First-principles data

formula	symmetry	system	functional	remark	p-orbital spin population in the atom's PAW sphere [electrons]
α-Al2O3	#167	defect pair of a vacant O site and Ge substituting for Al, charge 0, spin 1/2, about C1 symmetry, nucleus: O with 4 Al at 1.86 to 1.99 Å, 3.82 Å from the atom with the most spin	HSE06	-	0.016
sinoite (Si2N2O)	-	Cu substituting for Si, charge 0, spin 3/2, about C1 symmetry, nucleus: N with 2 Si at 1.68 to 1.69 Å and 1 Cu at 1.87 Å, 1.87 Å from the atom with the most spin	HSE06	-	0.192
α-quartz SiO2	P3221	vacancy of Si, charge -1, spin 1/2, about C1 symmetry, nucleus: O with 2 Si at 1.61 Å, 2.5 Å from the atom with the most spin	HSE06	this charge is never the stable one	0.036
wurtzite ZnO	P63mc	F on O's site next to a vacancy of Zn, charge +1, spin 1, about Cs symmetry, nucleus: O with 3 Zn at 2.00 to 2.02 Å, with the most spin, mean of 2 alike	HSE06	-	0.678
AlN	-	P substituting for Al, charge -1, spin 1/2, about Cs symmetry, nucleus: N with 1 P at 1.77 Å and 3 Al at 1.88 to 1.95 Å, 1.77 Å from the atom with the most spin, mean of 2 alike	HSE06	this charge is never the stable one	0.024
GaN	-	F substituting for N, charge +1, spin 1/2, about Cs symmetry, nucleus: N with 4 Ga at 1.91 to 1.97 Å, 3.77 Å from the atom with the most spin, mean of 2 alike	HSE06	this charge is never the stable one	0.009
beta-Si3N4	-	Sb substituting for Si, charge 0, spin 1/2, about Cs symmetry, nucleus: N with 3 Si at 1.75 Å, 2.92 Å from the atom with the most spin	HSE06	this charge is never the stable one	0.018
monoclinic ZrO2	-	Mg substituting for Zr, charge -1, spin 1/2, about C1 symmetry, nucleus: O with 2 Zr at 1.99 to 2.02 Å and 1 Mg at 2.14 Å, 2.76 Å from the atom with the most spin	HSE06	this charge is never the stable one	0.019
InGaZnO4	#10	defect pair of interstitial F and Si substituting for Ga, Ga and Zn ordered in rows, charge +1, spin 1/2, about C1 symmetry, nucleus: O with 1 Ga at 1.87 Å and 2 Zn at 1.96 to 2.05 Å, 2.25 Å from the atom with the most spin	HSE06	a lower, rearranged state exists	0.281
beta-Ga2O3	#12	defect pair of a vacant Ga site and Al substituting for Ga, charge -1, spin 1, on the Ga site with 4 O at a mean 1.84 Å and the Ga site with 4 O at a mean 1.84 Å, about C2h symmetry, nucleus: O with 4 Ga at 1.88 to 2.10 Å, 2.73 Å from the atom with the most spin, mean of 4 alike	HSE06	-	0.022
hexagonal La2O3	P-3m1	vacancy of O next to a vacancy of O, charge -3, spin 3/2, on the O site with 4 La at a mean 2.39 Å and the O site with 4 La at a mean 2.39 Å, about C2h symmetry, nucleus: O with 4 La at 2.31 to 2.42 Å, 2.4 Å from the atom with the most spin, mean of 4 alike	HSE06	the ground state is unsure	0.022
monoclinic HfO2	#14	interstitial Ru, charge -1, spin 1/2, about C1 symmetry, nucleus: O with 3 Hf at 2.03 to 2.12 Å, 2.85 Å from the atom with the most spin	HSE06	this charge is never the stable one	0.028
bixbyite In2O3	Ia-3	interstitial N, charge 0, spin 1/2, about C1 symmetry, nucleus: N with 1 O at 1.34 Å and 3 In at 2.13 to 2.40 Å, part of the defect and with the most spin	HSE06	-	0.355
HfZrO4	#7	defect pair of a vacant O site and Al substituting for Hf, polar orthorhombic phase, Hf and Zr in alternate (001) planes, charge +2, spin 1/2, on the O site with 2 Hf and 2 Zr at a mean 2.19 Å, about C1 symmetry, nucleus: O with 2 Hf at 2.05 to 2.25 Å and 1 Zr at 2.10 Å, 2.62 Å from the atom with the most spin	HSE06	-	0.058
cubic Y2O3	-	vacant Y site, charge 0, spin 1/2, on the Y site with 6 O at a mean 2.28 Å, about C2 symmetry, nucleus: O with 4 Y at 2.29 to 2.31 Å, 2.87 Å from the atom with the most spin, mean of 2 alike	HSE06	-	0.015
cassiterite (SnO2)	-	C substituting for O, charge -1, spin 1/2, about C2v symmetry, nucleus: O with 3 Sn at 1.99 to 2.12 Å, 2.72 Å from the atom with the most spin	HSE06	-	0.001
HfSiO4	#141	Si-on-Hf antisite, charge +2, spin 1, about C1 symmetry, nucleus: O with 1 Si at 1.67 Å and 1 Hf at 2.15 Å, 2.85 Å from the atom with the most spin	HSE06	a lower, rearranged state exists	0.615